Computed values

crystal	system	method	remark	lowest harmonic frequency in the band [cm^-1]	position of the band's highest-lying mode in the harmonic approximation [cm^-1]	harmonic vibrational frequency for an electric field normal to the surface [cm^-1]	harmonic vibrational frequency (E ∥ surface) [cm^-1]
α-cristobalite SiO2(101) with 4.9 single silanols per nm²	band of the Si-O stretch of OH bonded to Si (mixed with the motion of the slab's own bonds; the higher in wavenumber of 2 such; 2 modes per cell) at the reacting site after the step O-Hf(C5H5)(OH)2* + H2O → O-Hf(OH)3* + CpH (earlier: HfCp(NMe2)3 binds at O-H and loses NMe2 as HNMe2, then H2O replaces the grafted group's NMe2 with OH, releasing HNMe2 (twice)), 1.6 nm² cell	r2SCAN+rVV10	such values missed their lab check in r2SCAN+rVV10; the product may have lower forms	959	977	960	971